Relaxed structures from a DFT study of these cases, among others:
- the reaction H(surface) + HBr(g) → Br(surface) + H2(g) on Ge(111), with one H on each top Ge atom, after replacing 0.8 H per nm² by Br
- the reaction H(surface) + 1/2 Br2(g) → Br(surface) + 1/2 H2(g) on Ge(111), with one H on each top Ge atom, after replacing 0.8 H per nm² by Br
- the removal of one surface atom as GeBr(g) on Ge(111), with one H on each top Ge atom, after replacing 0.8 H per nm² by Br
- the removal of one surface atom as GeH(g) on Ge(111), with one H on each top Ge atom
- the reaction H(surface) + HBr(g) → Br(surface) + H2(g) on Ge(111), with one H on each top Ge atom, after replacing 2.4 H per nm² by Br
- the reaction H(surface) + 1/2 Br2(g) → Br(surface) + 1/2 H2(g) on Ge(111), with one H on each top Ge atom, after replacing 2.4 H per nm² by Br
- the removal of one surface atom as GeBr(g) on Ge(111), with one H on each top Ge atom, after replacing 2.4 H per nm² by Br
- the removal of one surface atom as GeBr2(g) on Ge(111), with one H on each top Ge atom, after replacing 2.4 H per nm² by Br

They can include metastable forms and reference structures, such as a clean host or a free molecule. Learned potentials proposed many of the starting structures, and made any amorphous part.

The surface at one coverage (BrGe54H17), relaxed in r2SCAN+rVV10 with the first 27 atoms held:
72
Lattice="11.9997 0 0 -5.9999 10.3921 0 0 0 30" pbc="T T F"
H 0 0 2
H 4 0 2
H 8 0 2
H -2 3.464 2
H 2 3.464 2
H 6 3.464 2
H -4 6.928 2
H 0 6.928 2
H 4 6.928 2
Ge 0 0 3.541
Ge 4 0 3.541
Ge 8 0 3.541
Ge -2 3.464 3.541
Ge 2 3.464 3.541
Ge 6 3.464 3.541
Ge -4 6.928 3.541
Ge 0 6.928 3.541
Ge 4 6.928 3.541
Ge 0 2.309 4.358
Ge 4 2.309 4.358
Ge 8 2.309 4.358
Ge -2 5.773 4.358
Ge 2 5.773 4.358
Ge 6 5.773 4.358
Ge -4 9.237 4.358
Ge 0 9.237 4.358
Ge 4 9.237 4.358
Ge 0 2.309 6.795
Ge 4 2.309 6.795
Ge 8 2.304 6.792
Ge -1.998 5.772 6.794
Ge 2 5.773 6.795
Ge 5.998 5.772 6.794
Ge -4 9.239 6.794
Ge 0.004 9.239 6.792
Ge 3.996 9.239 6.792
Ge 2 1.155 7.614
Ge 5.999 1.155 7.614
Ge 10.001 1.155 7.614
Ge 0.001 4.618 7.614
Ge 4 4.618 7.614
Ge 8 4.615 7.604
Ge -1.997 8.084 7.604
Ge 2 8.081 7.614
Ge 5.997 8.084 7.603
Ge 8 4.592 10.046
Ge -1.977 8.095 10.046
Ge 5.977 8.095 10.046
Ge 2 1.154 10.054
Ge 6 1.154 10.054
Ge 10 1.154 10.054
Ge 0 4.618 10.054
Ge 4 4.618 10.054
Ge 2 8.082 10.054
Ge 0.001 0.005 10.844
Ge 3.999 0.005 10.844
Ge 8 0 10.836
Ge -1.995 3.462 10.844
Ge 2 3.463 10.836
Ge 5.995 3.462 10.844
Ge -4 6.928 10.753
Ge 0.005 6.924 10.844
Ge 3.996 6.924 10.844
H 4.003 -0.001 12.383
H 8 -0.001 12.377
H 11.997 -0.001 12.383
H 2 3.463 12.377
H 6.002 3.461 12.383
H 9.998 3.461 12.383
H 0.002 6.931 12.383
H 3.999 6.931 12.383
Br -4 6.928 13.109

The surface at one coverage (Br3Ge54H15), relaxed in r2SCAN+rVV10 with the first 27 atoms held:
72
Lattice="11.9997 0 0 -5.9999 10.3921 0 0 0 30" pbc="T T F"
H 0 0 2
H 4 0 2
H 8 0 2
H -2 3.464 2
H 2 3.464 2
H 6 3.464 2
H -4 6.928 2
H 0 6.928 2
H 4 6.928 2
Ge 0 0 3.541
Ge 4 0 3.541
Ge 8 0 3.541
Ge -2 3.464 3.541
Ge 2 3.464 3.541
Ge 6 3.464 3.541
Ge -4 6.928 3.541
Ge 0 6.928 3.541
Ge 4 6.928 3.541
Ge 0 2.309 4.358
Ge 4 2.309 4.358
Ge 8 2.309 4.358
Ge -2 5.773 4.358
Ge 2 5.773 4.358
Ge 6 5.773 4.358
Ge -4 9.237 4.358
Ge 0 9.237 4.358
Ge 4 9.237 4.358
Ge -0.003 2.311 6.793
Ge 4 2.306 6.793
Ge 8.003 2.311 6.793
Ge -2 5.77 6.793
Ge 2.003 5.775 6.793
Ge 5.997 5.775 6.793
Ge -3.997 9.239 6.793
Ge -0.003 9.239 6.793
Ge 4 9.234 6.793
Ge 1.996 1.157 7.611
Ge 6.004 1.157 7.611
Ge 10 1.15 7.611
Ge 0.004 4.621 7.611
Ge 4 4.614 7.611
Ge 7.996 4.621 7.611
Ge -2 8.078 7.611
Ge 1.996 8.085 7.611
Ge 6.004 8.085 7.611
Ge 10 1.128 10.055
Ge 1.977 1.167 10.055
Ge 6.023 1.167 10.055
Ge 0.023 4.631 10.055
Ge 4 4.592 10.055
Ge 7.977 4.631 10.055
Ge -2 8.056 10.055
Ge 1.977 8.096 10.055
Ge 6.023 8.096 10.055
Ge 4 0 10.764
Ge -2 3.464 10.764
Ge 4 6.928 10.764
Ge 0 0 10.868
Ge 8 0 10.868
Ge 2 3.464 10.868
Ge 6 3.464 10.868
Ge -4 6.928 10.868
Ge 0 6.928 10.868
H 0 0 12.402
H 8 0 12.402
H 2 3.464 12.402
H 6 3.464 12.403
H -4 6.928 12.402
H 0 6.928 12.403
Br 4 0 13.111
Br -2 3.464 13.111
Br 4 6.928 13.111

The surface at one coverage (Br6Ge54H12), relaxed in r2SCAN+rVV10 with the first 27 atoms held:
72
Lattice="11.9997 0 0 -5.9999 10.3921 0 0 0 30" pbc="T T F"
H 0 0 2
H 4 0 2
H 8 0 2
H -2 3.464 2
H 2 3.464 2
H 6 3.464 2
H -4 6.928 2
H 0 6.928 2
H 4 6.928 2
Ge 0 0 3.541
Ge 4 0 3.541
Ge 8 0 3.541
Ge -2 3.464 3.541
Ge 2 3.464 3.541
Ge 6 3.464 3.541
Ge -4 6.928 3.541
Ge 0 6.928 3.541
Ge 4 6.928 3.541
Ge 0 2.309 4.358
Ge 4 2.309 4.358
Ge 8 2.309 4.358
Ge -2 5.773 4.358
Ge 2 5.773 4.358
Ge 6 5.773 4.358
Ge -4 9.237 4.358
Ge 0 9.237 4.358
Ge 4 9.237 4.358
Ge 0 2.313 6.794
Ge 3.997 2.308 6.794
Ge 8.003 2.307 6.794
Ge -2.003 5.771 6.794
Ge 2.003 5.771 6.794
Ge 6 5.777 6.794
Ge -3.997 9.236 6.794
Ge 0 9.241 6.794
Ge 3.997 9.236 6.794
Ge 1.996 1.152 7.613
Ge 6 1.159 7.613
Ge 10.004 1.152 7.613
Ge 0 4.623 7.613
Ge 4.004 4.616 7.613
Ge 7.996 4.616 7.613
Ge -1.996 8.08 7.613
Ge 1.996 8.08 7.613
Ge 6 8.087 7.612
Ge 1.976 1.141 10.06
Ge 10.024 1.141 10.06
Ge 6 1.182 10.06
Ge 0 4.646 10.06
Ge 4.024 4.604 10.06
Ge 7.976 4.604 10.06
Ge -1.976 8.069 10.06
Ge 1.976 8.069 10.06
Ge 6 8.11 10.06
Ge 4 0 10.806
Ge 8 0 10.805
Ge -2 3.464 10.806
Ge 2 3.464 10.806
Ge -4 6.928 10.806
Ge 4 6.928 10.806
Ge 0 0 10.905
Ge 6 3.464 10.905
Ge 0 6.928 10.905
H 0 0 12.435
H 6 3.464 12.435
H 0 6.928 12.435
Br 4 0 13.13
Br 8 0 13.13
Br -2 3.464 13.13
Br 2 3.463 13.13
Br -4 6.928 13.13
Br 4.001 6.928 13.13

The surface at one coverage (Br9Ge54H9), relaxed in r2SCAN+rVV10 with the first 27 atoms held:
72
Lattice="11.9997 0 0 -5.9999 10.3921 0 0 0 30" pbc="T T F"
H 0 0 2
H 4 0 2
H 8 0 2
H -2 3.464 2
H 2 3.464 2
H 6 3.464 2
H -4 6.928 2
H 0 6.928 2
H 4 6.928 2
Ge 0 0 3.541
Ge 4 0 3.541
Ge 8 0 3.541
Ge -2 3.464 3.541
Ge 2 3.464 3.541
Ge 6 3.464 3.541
Ge -4 6.928 3.541
Ge 0 6.928 3.541
Ge 4 6.928 3.541
Ge 0 2.309 4.358
Ge 4 2.309 4.358
Ge 8 2.309 4.358
Ge -2 5.773 4.358
Ge 2 5.773 4.358
Ge 6 5.773 4.358
Ge -4 9.237 4.358
Ge 0 9.237 4.358
Ge 4 9.237 4.358
Ge -0.001 2.311 6.79
Ge 3.999 2.311 6.79
Ge 7.999 2.311 6.79
Ge -2.001 5.775 6.79
Ge 1.999 5.775 6.79
Ge 5.999 5.775 6.79
Ge -4.001 9.239 6.79
Ge -0.001 9.239 6.79
Ge 3.999 9.239 6.79
Ge 1.999 1.156 7.604
Ge 5.999 1.156 7.604
Ge 9.999 1.156 7.604
Ge -0.001 4.62 7.604
Ge 3.999 4.62 7.604
Ge 7.999 4.62 7.604
Ge -2.001 8.084 7.604
Ge 1.999 8.084 7.604
Ge 5.999 8.085 7.604
Ge 1.999 1.155 10.05
Ge 5.999 1.155 10.05
Ge 9.999 1.155 10.05
Ge -0.001 4.619 10.05
Ge 4 4.619 10.05
Ge 7.999 4.619 10.05
Ge -2.001 8.083 10.05
Ge 1.999 8.083 10.05
Ge 5.999 8.083 10.05
Ge -0.001 0 10.829
Ge 3.999 0 10.829
Ge 7.999 0 10.829
Ge -2.001 3.464 10.829
Ge 1.999 3.465 10.829
Ge 5.999 3.464 10.829
Ge -4 6.928 10.829
Ge -0.001 6.928 10.829
Ge 3.999 6.928 10.829
Br 0 0.003 13.136
Br 3.999 0.003 13.136
Br 7.998 0.003 13.136
Br -2.003 3.468 13.136
Br 2 3.467 13.136
Br 6 3.467 13.136
Br -4 6.929 13.136
Br -0.001 6.93 13.136
Br 3.998 6.929 13.137
